a-InGaO (In:Ga = 2:1), O atom (bonded to 2 In and 1 Ga; 2.79 Å from the defect) at an O vacancy (charge 0; the missing O was bonded to 4 In; nearest metals In at 1.7 Å, In at 1.9 Å, In at 2.3 Å, In at 2.4 Å and Ga at 3.5 Å)
functional: HSE06 on r²SCAN geometries
remark: such values missed their lab check; a learned potential made the glass; it may ionize in a larger cell
¹⁷O quadrupole coupling C_Q (eQV_zz/h): 3.64 MHz